Sr2AgAuO4 in C2/m, monoclinic by HSE (remark: without LO-TO splitting) → highest optical phonon frequency at Γ 567 cm^-1